Calculations on a Ga atom (bonded to 5 O; 3.54 Å from the defect) at interstitial H (charge -1; as H on metal; nearest metals Zn at 1.6 Å, In at 1.8 Å, Ga at 2.5 Å, Zn at 3.0 Å and In at 3.2 Å) in amorphous InGaZnO4 cooled from the melt at 270 K/ps with r²SCAN (remark: not checked against measurements; a learned potential made the glass; usually not the lowest form at this charge; without the cell's charged background, about 0.2 eV higher per unit of positive charge; with the core hole its sign may differ) yield a Ga 1s binding energy shift without final-state effects, relative to the Ga average in the defect-free film of -0.16 eV and an initial-state Ga 1s core-level shift (CLS) from the same atom's binding energy in the pristine structure of -0.01 eV.